First-principles data

Q: What does GGA-PBEsol give for VMoN2 (P-6m2) (-1.5% biaxial strain in the (0001) plane)?
A: The atomic volume is 8.9 Å³ per atom.